Computed values

With r²SCAN+rVV10, we obtain for the band of the C-C stretch of CH bonded to two C and Hf (mixed with the bend of CH bonded to two C and Hf; C-C stretch of CH3 bonded to C; the 3rd highest in wavenumber of 3 such; one mode per cell) at the reacting site after the step N-H* + Hf(MeCp)2Me(OMe) → N-Hf(MeCp)2(OMe)* + CH4 on β-Si3N4(0001) with 6.0 NH2/nm² and 6.0 NH/nm² (1.5 nm² cell) (remark: not checked against measurements; the product may have lower forms) an infrared intensity (per cell, field normal to the surface) of 0.0 km/mol.